| Formula | Space group | Method | Remark | Result |
|---|---|---|---|---|
| monoclinic Mg2PtAu6 | C2/m | r2SCAN | - | second-order elastic constant C44 51.8 GPa; second-order elastic constant C55 35.2 GPa; second-order elastic constant C66 51.3 GPa; second-order elastic constant C15 -3.5 GPa; second-order elastic constant C25 6.5 GPa; second-order elastic constant C35 -1.3 GPa |
| vacancy-ordered double perovskite Rb2PtBr6 | Fm-3m | r2SCAN+rVV10 shifted to the HSE06 gap | - | long-wavelength index of refraction 2.11; ε_inf 4.45; refractive index at 589 nm 2.29; optical absorption edge at 1 μm⁻¹ (direct transitions only) 2.73 eV; calculated excess of the optical onset over the energy gap 0.65 eV; optical absorption edge at 10 μm⁻¹ (direct transitions only) 2.89 eV |
| trigonal Y6MgSi2Se14 | P3 | r2SCAN | - | energy above hull (E_hull) 20 meV/atom; cohesive energy per atom 4.77 eV/atom; density 5.16 g/cm^3 |
| orthorhombic RbCeAuSe3 | Cmcm | r2SCAN+rVV10 | - | avg. Bader charge (Rb) 0.81 e; avg. Bader charge (Ce) 1.83 e; avg. Bader charge (Au) -0.16 e; avg. Bader charge (Se) -0.83 e |
| NaAc4Co3O12 | Im-3 | r2SCAN+U | - | number of electrons in occupied 3d states per Co atom 6.9; occupied Co 3d band center relative to the Fermi level -3.44 eV; number of electrons in occupied 6d states per Ac atom 1.0; occupied Ac 6d band center relative to the Fermi level -2.73 eV; number of electrons in occupied 5f states per Ac atom 0.4; occupied Ac 5f band center relative to the Fermi level -2.41 eV |
| TiVAg | I4/mmm | r2SCAN | - | imaginary part of the interband dielectric function at 0.5 eV 76; imaginary part of the interband dielectric function at 0.75 eV 57; imaginary part of the interband dielectric function at 1 eV 38; imaginary part of the interband dielectric function at 1.25 eV 31; imaginary part of the interband dielectric function at 1.5 eV 31; imaginary part of the interband dielectric function at 2 eV 23 |
| orthorhombic Sc4Rh3Ge | Pmmm | r2SCAN | - | wavelength at the reflectance minimum 470 nm; dip reflectivity R_dip 34 % |
| Na3Dy2(BO3)3 | Amm2 | HSE06 | 4f levels left out | calculated energy band gap 5.6 eV |